First-principles data

PuOs4P12 (space group Im-3) / r²SCAN / calculated band gap Eg: 0.00 eV
MgPd6Au (space group P4/mmm) / r²SCAN / bulk modulus B0: 161 GPa
La2Al2Ge3 (space group C2/m) / HSE / calculated band gap Eg: 0.00 eV
manganese(II) metasilicate (space group I41/a) / r²SCAN+U / effective mass of electrons: 0.42 m_0
Ba2Pd4CuSn3 (space group P-4m2) / r²SCAN / calculated band gap in the presence of spin-orbit coupling: 0.00 eV
Li3Y2BiSe6 (space group C2/m) / r²SCAN / electron DOS effective mass: 1.2 m_0 / effective density of states at the conduction band edge at 300 K: 3.2e+19 cm⁻³ / energy of the next conduction band above the lowest one: 0.16 eV / effective mass of holes: 1.0 m_0 / mdh*: 3.1 m_0 / Nv at 300 K: 1.3e+20 cm⁻³
Na2SnF4 (space group C2/c) / r²SCAN / hole effective mass at 5° from the normal to the ab plane: 3.8 m_0 / hole effective mass at 5° from the a axis: 8.8 m_0 / effective hole mass parallel to b: 10 m_0
Y2HfN3 (space group P-3m1) / r²SCAN / interband ε2 at 3 eV: 2.0 / interband ε2 at 5 eV: 3.8
hexagonal elpasolite Cs2NaCrF6 / r²SCAN+U shifted to the HSE06 gap / static index of refraction (electronic only): 1.51 / electronic dielectric constant: 2.29 / refractive index n (λ = 589 nm): 1.52 / long-wavelength refractive-index anisotropy: 0.001 / Δn(589 nm): 0.001 / Vd: 82
C8H7BrO (space group Cc) / r²SCAN+rVV10 shifted to the HSE06 gap / static index of refraction (electronic only): 1.81 / electronic dielectric constant: 3.26 / refractive index n (λ = 589 nm): 1.86 / long-wavelength refractive-index anisotropy: 0.456 / Δn(589 nm): 0.532 / Vd: 19
Fe2NiAl4 (space group I4/mmm) / r²SCAN / single-crystal elastic constant C11: 191 GPa / single-crystal elastic constant C12: 96.7 GPa / single-crystal elastic constant C13: 80.0 GPa / single-crystal elastic constant C33: 222 GPa / single-crystal elastic constant C44: 104 GPa / single-crystal elastic constant C66: 109 GPa
CaNi3Zn2 (space group P6/mmm) / r²SCAN / main component Vzz of the EFG tensor at Ca: 1.08 ×10²¹ V/m² / η of the EFG at Ca: 0.00 / absolute value of eQV_zz/h at the calcium nucleus: 1.06 MHz / highest Ca NQR frequency: 0.228 MHz / main component Vzz of the EFG tensor at Ni: -3.06 ×10²¹ V/m² / η of the EFG at Ni: 0.16
La5InSn2 (space group I4/mcm) / r²SCAN / V/N: 33.1 A^3/atom
Ga2AlAsSe3 (space group Cm) / r²SCAN+rVV10 / single-crystal elastic constant C11: 96.9 GPa / single-crystal elastic constant C12: 12.9 GPa / single-crystal elastic constant C13: 21.6 GPa / single-crystal elastic constant C22: 112 GPa / single-crystal elastic constant C23: 28.8 GPa / single-crystal elastic constant C33: 89.7 GPa
CuNb3Se6 (space group P63/mcm) / r²SCAN / copper 3d density of states at the Fermi energy per eV per copper atom: 0.51 / niobium 4d density of states at the Fermi energy per eV per niobium atom: 1.45 / selenium 4p density of states at the Fermi energy per eV per selenium atom: 0.23
NaLaSe2 (space group R-3m) / r²SCAN+rVV10 / hole effective mass in the ab plane: 2.0 m_0 / mh* along c: 0.82 m_0
(C2H6OS)(CH2Cl2) (space group P-1) / r²SCAN+rVV10 / single-crystal elastic constant C45: 0.9 GPa / single-crystal elastic constant C46: -1.0 GPa / single-crystal elastic constant C56: 0.2 GPa
C9H9F3N2O3S (space group P21) / r²SCAN+rVV10 / calculated band gap Eg: 3.61 eV
Cs2TiNb6O18 (space group P-3m1) / r²SCAN / electron eff. mass (ab plane): 1.8 m_0 / electron mass parallel to the c-axis: 0.98 m_0
Sc5MgZr2 (space group P-1) / r²SCAN / density of states at the Fermi energy: 1.17 per eV per atom
ZrCo4Ga3 (space group R-3m) / r²SCAN / main component Vzz of the EFG tensor at Zr: -2.23 ×10²¹ V/m² / η of the EFG at Zr: 0.37 / absolute value of eQV_zz/h at the zirconium nucleus: 9.49 MHz / highest Zr NQR frequency: 2.78 MHz
AgAlBr2Cl2 (space group P1) / r²SCAN+rVV10 / average Bader volume per Ag atom: 24.0 Å³ / average Bader volume per Al atom: 4.9 Å³ / average Bader volume per Br atom: 38.4 Å³ / average Bader volume per Cl atom: 33.5 Å³
Ag7Au4Sb (space group C2/m) / r²SCAN / L* value: 90 / CIELAB a* (+ red, − green): -2 / b* coordinate in CIELAB colour space: 10 / C*ab: 10
La3RhIr (space group C2/m) / r²SCAN / interband ε2 at 0.5 eV: 42 / interband ε2 at 0.75 eV: 36 / interband ε2 at 1 eV: 29 / interband ε2 at 1.25 eV: 22 / interband ε2 at 1.5 eV: 20 / interband ε2 at 2 eV: 15
Y2Al3 (space group Fdd2) / r²SCAN / yttrium 4d density of states at the Fermi energy per eV per yttrium atom: 1.16 / aluminum 3p density of states at the Fermi energy per eV per aluminum atom: 0.32
CmAtBr2 (space group C2/m) / r²SCAN+rVV10 / V/N: 40.3 A^3/atom
SrCaPd2Al4 (space group Amm2) / r²SCAN / interband ε2 at 0.5 eV: 48 / interband ε2 at 0.75 eV: 53 / interband ε2 at 1 eV: 28 / interband ε2 at 1.25 eV: 17 / interband ε2 at 1.5 eV: 13 / interband ε2 at 2 eV: 9.9
K2BaSbF (space group P4/mmm) / r²SCAN+rVV10 / absolute value of eQV_zz/h at the barium nucleus: 39.4 MHz / highest Ba NQR frequency: 19.7 MHz / main component Vzz of the EFG tensor at Sb: 4.02 ×10²¹ V/m² / η of the EFG at Sb: 0.00 / absolute value of eQV_zz/h at the antimony nucleus: 52.8 MHz / highest Sb NQR frequency: 15.8 MHz
BaSbP (space group P21/m) / r²SCAN+rVV10 / absolute value of eQV_zz/h at the antimony nucleus: 504 MHz / highest Sb NQR frequency: 151 MHz / main component Vzz of the EFG tensor at P: 11.3 ×10²¹ V/m² / η of the EFG at P: 0.24
Mg4Au5Sb (space group P4/mmm) / r²SCAN / gold 5d density of states at the Fermi energy per eV per gold atom: 0.048 / antimony 5s density of states at the Fermi energy per eV per antimony atom: 0.045 / antimony 5p density of states at the Fermi energy per eV per antimony atom: 0.48
Hf2ZrNbO (space group P4/mmm) / r²SCAN / L* value: 81 / CIELAB a* (+ red, − green): 0.00 / b* coordinate in CIELAB colour space: 6 / C*ab: 6
MnMo6Te6 (space group C2/m) / r²SCAN+rVV10 / Fermi-level density of states g(EF) in the presence of SOC: 0.12 per eV per atom